PBE+D3(BJ) run on orthorhombic NbS8TaW2 (space group Pmm2), +3% biaxial strain in the (010) plane finished: atomic volume = 19.0 Å3/atom